[RPBE] Si-decorated Σ11 (113)[1-10] STGB of FCC Al, solute coverage 1.08 atoms/nm² (remark: the same calculation in r2SCAN missed its lab check): segregation energy from its most stable site in bulk Al (negative if bound) (most stable site) = -0.10 eV